Computed values

Within MS2, a neutral Pd-on-Bi antisite in Bi2Pd in Pa-3 (24-atom cell) is found to have a density of states within about 0.4 eV of the Fermi level of 0.503 states/eV per atom.

Within DFT (r2SCAN), a neutral palladium vacancy defect in Pd2PtSc5 in Fmmm (supercell of 32 atoms) is found to have a mean outward shift of the defect site's first shell of neighbours of -0.150 Å and a largest shift of a host atom of 1.273 Å.

Pb4ZnSnHg2Te8 in C2/m was studied in DFT (r2SCAN), where its volume equals 31.4 Å³ per atom.

PtCoNi6 in P-6m2 was studied in DFT (r2SCAN), where its bulk modulus equals 220 GPa.

A (110) film of Zn5Cu4Pd (about 8 Å thick, with cadmium in place of the outermost zinc) was studied in DFT (PBEsol), where its calculated band gap equals 0.00 eV.

Within hybrid DFT (HSE06), a neutral tellurium vacancy defect (site 5 of 6) in HgCd2Mg3Te6 in Cm (36-atom simulation cell, with respect to the elemental phases) (remark: doubtful: it includes the strain energy of another functional's geometry) is found to have a defect formation energy of 2.51 eV.

Within PET-OMat-S (machine-learned potential), MnYC2 in P63/mmc is found to have a bulk modulus of 125 GPa.

Pb2BaBr3I3 in P-6 was studied in DFT (PBEsol), where its energy of formation equals -1.35 eV per atom.

Arsenic substituting for selenium in cobalt(II) selenide (CoSe) in P-3m1 (1 out of 18) was studied in r2SCAN+rVV10, where its lattice constant a equals 3.680 Å, its lattice constant c equals 6.140 Å, its mean distance from the doped site to its 4 nearest neighbours equals 2.260 Å and its change in volume per atom equals -0.148 %.

Within DFT (PBEsol), the (11-20) surface plane of Cu5NiRu2 in P3m1 (d_slab = 3.9 Å) is found to have a net moment of 0.15 μB per atom.

A neutral zinc antisite on the gallium site (site 3 of 3) in Ga4ZnBa2Ge3 in P-4m2 (30-atom simulation cell, with respect to the elemental phases) was studied in DFT (PBEsol), where its defect formation energy equals 0.16 eV.

A neutral platinum antisite on the aluminum site in AlPtO4 in I41md (supercell of 24 atoms) was studied in hybrid DFT (HSE06) (remark: doubtful: the average over energy may be far from the value at the Fermi level itself, and can even change the other way), where its density of states within about 0.4 eV of the Fermi level equals 0.329 states/eV per atom.

Within DFT (r2SCAN), O substituting for N (site 2 of 2) in Mo4N3 in Imm2 (16.7% O) is found to have a lattice constant a of 2.857 Å, a lattice constant b of 7.118 Å, a lattice constant c of 7.532 Å, a mean distance from the doped site to its 6 nearest neighbours of 2.244 Å and a change in volume per atom of 0.848 %.

Te substituting for Se (site 3 of 4) in Nb2WReSe8 in Pmm2 (1 in 16) was studied in rVV10, where its lattice constant a equals 3.464 Å, its lattice constant b equals 12.96 Å, its lattice constant c equals 5.936 Å, its mean distance from the doped site to its 3 nearest neighbours equals 2.774 Å and its change in volume per atom equals 1.560 %.

Within DFT (PBEsol), tantalum substituting for strontium (17-fold site) in Zn11Sr3 in Immm (with 11.1% tantalum) is found to have a density of states within about 0.4 eV of the Fermi level of 0.419 states/eV per atom.

Selenium substituting for arsenic (site 2 of 4) in In3B2As4Sb in P1 (1 out of 16) was studied in DFT (r2SCAN) (remark: doubtful), where its substitution energy equals -0.05 eV.

Within DFT (PBEsol), ruthenium substituting for rhodium (site 2 of 2) in Al5CuRh4 in P4/mmm (1 out of 16) is found to have a density of states within about 0.4 eV of the Fermi level of 0.238 states/eV per atom.

Within DFT (PBEsol), the neutral cadmium self-interstitial in Cd5MgS6 in R3 (24-atom simulation cell, with respect to the elemental phases) is found to have a defect formation energy of 2.41 eV.

Within rev-vdW-DF2, a sheet of ReWTe4 in P-1 (layer number N = 1) is found to have an energy of formation of 0.04 eV per atom.

Within DFT (r2SCAN), the (1 1 0) surface plane of ordered InTe0.5S0.5 in Pmn21 (d_slab = 12.5 Å) is found to have an electron affinity of 3.76 eV.

tantalum tetrachloride (TaCl4) in C2/m was studied in HSE06+D3(BJ), where its calculated widest gap near the Fermi level equals 2.123 eV and its calculated gap between filled and empty levels equals 2.123 eV.

Zinc substituting for germanium in SnYb2Ge2 in P4/mbm (1 out of 12) was studied in DFT (r2SCAN), where its mean distance from the doped site to its nearest neighbour equals 2.497 Å and its change in volume per atom equals -0.389 %.

Within DFT (r2SCAN), Ir2Nb2Ca in I4/mmm is found to have a volume of 20.6 Å³ per atom.

Within DFT (PBEsol), ordered Mg0.5Zn0.5Pb3S4 in P-1 is found to have a density of 7.027 g/cm³, a mean distance to the nearest neighbour of 2.677 Å, a lattice constant a of 6.975 Å, a lattice constant b of 8.107 Å, a lattice constant c of 8.145 Å and a mean distance from Mg to its 6 nearest neighbours of 2.673 Å.